First-principles data

Q: What does DFT (r2SCAN) give for CuNi (Cmmm)?
A: The smallest copper–copper separation d_min is 2.43 angstrom and the smallest nickel–nickel separation d_min is 2.43 angstrom.